Computed values

Task: estimate the PBE+D3(BJ) result for O₄SZn₂ in P2/c, no. 13 ((001) in-plane biaxial strain of +0.75%).
Answer: longest distance from O to its first shell of neighbours 1.510 Å and strain normal to the (001) plane -0.715 %